Simulation summary

crystal & symmetry & functional & magnetic moment per atom [μ_B/atom] \\
\hline
La3CoBi & Pm-3m & r2SCAN+rVV10 & 0.0 \\